cubic zirconium mononitride in No. 225, vacancy-assisted Bi migration, at a N lattice site with a paired N vacancy, rich limits bounded by the pure elements or by spontaneously forming vacancies, no competing compounds included by optB86b-vdW on r2SCAN geometries (remark: the same calculation in r2SCAN missed its lab check; diffusion in real samples may be far faster) => diffusion activation energy at the equilibrium vacancy concentration under Zr-rich conditions 2.87 eV, diffusion activation energy at the equilibrium vacancy concentration under N-rich conditions 5.69 eV
orthorhombic rhodium silicide in No. 62, vacancy-assisted Ca migration, substitutional on the Si site, paired with a Si vacancy, b < a < c setting, chemical potentials limited by the elemental phases or spontaneous vacancy formation, competing compounds neglected by optB86b-vdW on r2SCAN geometries (remark: the same calculation in r2SCAN missed its lab check; an upper bound; diffusion in real samples may be far faster) => diffusion activation energy at the equilibrium vacancy concentration under Rh-rich conditions 2.22 eV, diffusion activation energy at the equilibrium vacancy concentration under Si-rich conditions 3.79 eV
NiAl in Pm-3m, La migration by the vacancy mechanism, on Ni's site, paired with a vacancy of Ni, rich limits set by the pure elements or spontaneous vacancies, ignoring other compounds by optB86b-vdW on r2SCAN geometries (remark: the same calculation in r2SCAN missed its lab check; may not be converged with the cell's size; diffusion in real samples may be far faster) => diffusion activation energy at the equilibrium vacancy concentration under Ni-rich conditions 2.32 eV, diffusion activation energy at the equilibrium vacancy concentration under Al-rich conditions 1.26 eV
hexagonal molybdenum monocarbide in No. 187, vacancy-assisted Ge migration, at a C lattice site with a paired C vacancy, rich limits bounded by the pure elements or by spontaneously forming vacancies, no competing compounds included by RPBE on r2SCAN geometries (remark: the same calculation in r2SCAN missed its lab check; diffusion in real samples may be far faster) => diffusion activation energy at the equilibrium vacancy concentration under Mo-rich conditions 3.88 eV, diffusion activation energy at the equilibrium vacancy concentration under C-rich conditions 4.25 eV
cubic metallic rhodium in No. 225, vacancy-assisted Ca migration, occupying the Rh lattice site, associated with a missing Rh atom by optB86b-vdW on r2SCAN geometries (remark: the same calculation in r2SCAN missed its lab check on differences between solutes) => Q with thermal equilibrium vacancies 3.38 eV, diffusion activation energy at constant vacancy concentration 1.33 eV
hexagonal Ta$_2$AlC in No. 194, vacancy-assisted La migration, occupying the Al lattice site, associated with a missing Al atom by optB86b-vdW on r2SCAN geometries (remark: the same calculation in r2SCAN missed its lab check; an upper bound; diffusion in real samples may be far faster) => Q with thermal equilibrium vacancies (relative to bulk Al) 3.11 eV
cubic platinum dialuminide in No. 225, vacancy-assisted Os migration, at an Al lattice site with a paired Al vacancy, rich limits bounded by the pure elements or by spontaneously forming vacancies, no competing compounds included by r2SCAN (remark: this method missed its lab check; diffusion in real samples may be far faster) => diffusion activation energy at the equilibrium vacancy concentration under Pt-rich conditions 2.75 eV, diffusion activation energy at the equilibrium vacancy concentration under Al-rich conditions 4.20 eV
cubic titanium monocarbide in No. 225, vacancy-assisted Hf migration, at a Ti lattice site with a paired Ti vacancy, rich limits bounded by the pure elements or by spontaneously forming vacancies, no competing compounds included by r2SCAN (remark: this method missed its lab check; a lower path may be missing; diffusion in real samples may be far faster) => diffusion activation energy at the equilibrium vacancy concentration under Ti-rich conditions 10.93 eV, diffusion activation energy at the equilibrium vacancy concentration under C-rich conditions 10.13 eV
hexagonal niobium disilicide in No. 180, vacancy-assisted Co migration, at a Nb lattice site with a paired Nb vacancy, rich limits bounded by the pure elements or by spontaneously forming vacancies, no competing compounds included by optB86b-vdW on r2SCAN geometries (remark: the same calculation in r2SCAN missed its lab check; an upper bound; diffusion in real samples may be far faster) => diffusion activation energy at the equilibrium vacancy concentration under Nb-rich conditions 7.90 eV, diffusion activation energy at the equilibrium vacancy concentration under Si-rich conditions 6.31 eV
orthorhombic iridium monosilicide in No. 62, vacancy-assisted Co migration, substitutional on the Si site, paired with a Si vacancy, b < a < c setting, chemical potentials limited by the elemental phases or spontaneous vacancy formation, competing compounds neglected by r2SCAN (remark: this method missed its lab check; an upper bound; diffusion in real samples may be far faster) => diffusion activation energy at the equilibrium vacancy concentration under Ir-rich conditions 2.57 eV, diffusion activation energy at the equilibrium vacancy concentration under Si-rich conditions 4.03 eV
hexagonal titanium silicocarbide in No. 194, vacancy-assisted Ca migration, occupying the Si lattice site, associated with a missing Si atom by r2SCAN (remark: this method missed its lab check; diffusion in real samples may be far faster) => Q with thermal equilibrium vacancies (relative to bulk Si) 3.02 eV
orthorhombic titanium monosilicide in No. 62, vacancy-assisted Os migration, on the Ti site, paired with a V_Ti, axes b < c < a, rich limits from the pure elements or spontaneous vacancy formation, competing phases ignored by PBEsol on r2SCAN geometries (remark: the same calculation in r2SCAN missed its lab check; diffusion in real samples may be far faster) => diffusion activation energy at the equilibrium vacancy concentration under Ti-rich conditions 6.24 eV, diffusion activation energy at the equilibrium vacancy concentration under Si-rich conditions 4.53 eV